Calculated properties

| Crystal | System | Theory | Remark | log10 of the site-normalized net reaction rate in s⁻¹ at 150 °C, with competing channels neglected | log10 of the site-normalized net reaction rate in s⁻¹ at 250 °C, with competing channels neglected | log10 of the site-normalized net reaction rate in s⁻¹ at 350 °C, with competing channels neglected |
|---|---|---|---|---|---|---|
| amorphous SiO2 with 4.1 OH per 100 Å² of surface | reaction Ru(tmm)(CO)3 → Ru(tmm)(CO)2* + CO (Ru(tmm)(CO)3 = tricarbonyl(trimethylenemethane)ruthenium) at a full inhibitor layer of 1,3-dimethylimidazol-2-ylidene (bound by IMe + H* → C5H9N2*; 0.7 per nm²), at a gas pressure of 10 Pa, in a 1.45 nm² simulation cell | transition-state theory on r²SCAN+rVV10 | not checked against measurements; from a constrained structure, not a true saddle; one patch of a glass that a learned potential made; the slab has a lower form; with estimated vibrations | -13.4 | -11.2 | -9.6 |